Simulation summary

Q: What does AM05 give for rhombohedral magnesium zirconium titanium oxide (Mg$_2$ZrTiO$_6$) [R3]?
A: The E$_{form}$ is -2.98 eV/atom.

Q: What does r2SCAN meta-GGA give for orthorhombic silver iron tin selenide (Ag$_2$FeSnSe$_4$) [Pmn2$_1$] (remark: not the ground state)?
A: The calculated E$_g$ is 0.00 eV.

Q: What does HSE06 hybrid DFT give for the (001) surface of orthorhombic Au$_3$CuIn intermetallic [Pmmn] (film thickness 15.6 Å)?
A: The near-Fermi-level density of states (DOS, window half-width ≈ 0.2 eV) is 0.346 states/eV per atom.

Task: estimate the HSE06 hybrid DFT result for the (010) surface of monoclinic BeZn$_3$SeTe$_3$ [Cm] (film thickness 10.3 Å).
Answer: VBM depth below vacuum 5.84 eV

Q: What does TM give for aluminum at the boron position ($\mathrm{Al_{B}}$) in chalcopyrite CuBS$_2$ (1 out of 10) (remark: doubtful: it includes the strain energy of another functional's geometry)?
A: The substitutional energy is -1.30 eV.

Task: estimate the DFT (PBEsol) result for rhombohedral K$_2$BeGeCl$_6$ [R3] (remark: doubtful).
Answer: harmonic mean of the directional hole effective masses 4.352 m_e

Q: What does r2SCAN meta-GGA give for phosphorus at the nitrogen position ($\mathrm{P_{N}}$) in tetragonal LaRh$_2$Si$_2$N [I4/mmm] (1 out of 5)?
A: The near-Fermi-level density of states (DOS, window half-width ≈ 0.4 eV) is 0.367 states/eV per atom.

Task: estimate the HSE06 hybrid DFT result for the (10$\bar{1}$0) surface of hexagonal titanium copper germanide (Ti$_3$Cu$_4$Ge$_2$) [P$\bar{6}$2m] (film thickness 10.6 Å).
Answer: work function 3.62 eV

Q: What does HSE06 hybrid DFT give for W substituting for Sn in pyrite-type SnO2 [Pa-3] (1 in 8)?
A: The substitutional energy is 0.48 eV.

Task: estimate the r2SCAN meta-GGA result for a neutral Ti vacancy (site 1 of 2) in Ti2Ta2CoAl7 [Imm2] (24-atom cell).
Answer: near-Fermi-level density of states (DOS, window half-width ≈ 0.4 eV) 0.449 states/eV per atom, spin polarisation of the electronic states near the Fermi level -6.45 %, net magnetic moment of the simulation cell (spin only) 2.881 μ_B and largest on-site spin moment 1.557 μ_B

Q: What does HSE06 hybrid DFT give for monoclinic silver cadmium tin selenide (Ag$_2$CdSnSe$_4$) [Pm]?
A: The calculated ε(lowest unoccupied) − ε(highest occupied) is 0.025 eV.

Task: estimate the HSE06 hybrid DFT result for tetragonal CuIn$_3$P$_2$Te$_2$ [P$\bar{4}$m2].
Answer: calculated largest energy gap near the Fermi level 0.805 eV and calculated ε(lowest unoccupied) − ε(highest occupied) 0.805 eV

Q: What does r2SCAN+SOC give for lead at the aluminum position ($\mathrm{Pb_{Al}}$) (site 7 of 7) in tetragonal Ti$_5$Al$_{11}$ intermetallic [P4mm] (1 out of 22)?
A: The near-Fermi-level density of states (DOS, window half-width ≈ 0.4 eV) is 0.436 states/eV per atom.

Q: What does HSE06+D3(BJ) give for O substituting for F (site 2 of 6) in BaRh2F12 [P-1] (1 in 24) (remark: doubtful)?
A: The calculated largest energy gap near the Fermi level is 1.992 eV.

Q: What does DFT (PBEsol) give for a sheet of W2S3Te (remark: doubtful)?
A: The VBM depth below vacuum is 5.86 eV.

Q: What does HSE06+SOC give for tellurium at the sulfur position ($\mathrm{Te_{S}}$) (5-fold site) in monoclinic cesium lithium magnesium sulfide (CsLiMgS$_2$) [C2/m] (1 out of 12)?
A: The calculated largest energy gap near the Fermi level is 3.491 eV and the calculated ε(lowest unoccupied) − ε(highest occupied) is 3.491 eV.

Q: What does HSE06+D3(BJ) give for As substituting for S (next to 2 Sn and 1 Ta) in TaSn3S4Se4 [P2/m] (1 in 8)?
A: The near-Fermi-level density of states (DOS, window half-width ≈ 0.4 eV) is 0.099 states/eV per atom.

Task: estimate the HSE03 result for the (11-20) surface of MgCd3S2Se2 [R3m] (4.2 Å film) (remark: doubtful: it includes the strain energy of another functional's geometry).
Answer: surface energy σ 0.31 J/m2

Task: estimate the r2SCAN+rVV10 result for orthorhombic SrAg$_2$GeS$_4$ [Pmn2$_1$] (remark: doubtful: it relaxed to a cell whose proportions differ from the given one's by over 8%).
Answer: harmonic mean of the directional hole effective masses 0.843 m_e

Q: What does DFT-LDA give for neutral titanium on the palladium site ($\mathrm{Ti_{Pd}}$) in cubic TiPdZnAl intermetallic [F$\bar{4}$3m] (relative to the pure elements, supercell of 32 atoms)?
A: The E$_f$ is 1.16 eV.

Q: What does r2SCAN meta-GGA give for a neutral Ge vacancy (next to 1 Ge and 3 Si) in Ge4Si9C [Cm] (28-atom cell, from the pure elements) (remark: doubtful: it includes the strain energy of another functional's geometry)?
A: The E$_f$ is 2.79 eV.

Task: estimate the r2SCAN meta-GGA result for chalcopyrite CdGeAs2 [I-42d].
Answer: median ħω of optical transitions 3.092 eV

Task: estimate the r2SCAN meta-GGA result for sodium at the magnesium position ($\mathrm{Na_{Mg}}$) (site 1 of 3) in monoclinic magnesium cadmium zinc sulfide (Mg$_3$CdZn$_2$S$_6$) [Cm] (1 out of 9).
Answer: substitutional energy 2.86 eV

Q: What does DFT (PBEsol) give for aluminum at the germanium position ($\mathrm{Al_{Ge}}$) (site 2 of 3) in monoclinic barium strontium germanide (BaSrGe$_3$) [C2/c] (1 out of 18)?
A: The near-Fermi-level density of states (DOS, window half-width ≈ 0.4 eV) is 0.457 states/eV per atom.